DFT results

CuBGe4N4 [P-43m] | HSE06 (remark: doubtful: two programs disagree under PBEsol) | average nearest-neighbor distance 1.692 Å | cell parameter a 6.457 Å | average Ge-site bond length (first coordination sphere) 1.619 Å
Sc3GaSe3S3 [R3], on the lattice of Sc3InSe3S3 | HSE06 | average nearest-neighbor distance 2.596 Å | mean distance between the gallium site and the 6 closest atoms 2.610 Å